Simulation summary

| Compound | Symmetry | Case | Functional | Remark | Result |
|---|---|---|---|---|---|
| CoAsO4 | C2/m | +1.2% biaxial strain in the (100) plane | r²SCAN+D3(BJ) | - | strain energy Es 4.897 meV/atom; ⟨σ∥⟩ (tension positive) 6.250 GPa |
| ferroelectric orthorhombic hafnium oxide | - | under uniaxial strain of +0.5% in the [100] direction | r²SCAN | - | strain energy Es 0.280 meV/atom; uniaxial stress (tension positive) 1.601 GPa |
| Li4RaSb2 | R-3m | +1% biaxial strain in the (0001) plane | PET-MAD-S 1.6 (machine-learned potential) | - | strain energy Es 1.078 meV/atom; ⟨σ∥⟩ (tension positive) 0.658 GPa |
| hexagonal ordered RbAgSe0.5Te0.5 | No. 187 | (10-10)-plane biaxial strain: -3% | LDA | - | strain energy Es 9.591 meV/atom; ⟨σ∥⟩ (tension positive) -1.855 GPa |
| hexagonal zinc telluride | No. 181 | (11-20)-plane biaxial strain: +1.2% | bond-order (force field) | doubtful: it relaxed to a cell whose proportions differ from the given one's by over 8% | strain energy Es 2.258 meV/atom; ⟨σ∥⟩ (tension positive) 1.215 GPa |
| β-tellurium trioxide | - | +3% [0001] uniaxial strain, lateral dimensions fixed | PET-OMAD-S (machine-learned potential) | - | strain energy Es 7.459 meV/atom; uniaxial stress (tension positive) 6.384 GPa |
| tetragonal In2AlN3 | No. 119 | (001)-plane biaxial strain: +0.75% | r²SCAN-L | - | strain energy Es 0.929 meV/atom; ⟨σ∥⟩ (tension positive) 1.342 GPa |
| 3R-silver gallium oxide | - | under uniaxial strain of -3% in the [0001] direction | GGA-PBEsol | - | strain energy Es 14.03 meV/atom; uniaxial stress (tension positive) -12.43 GPa |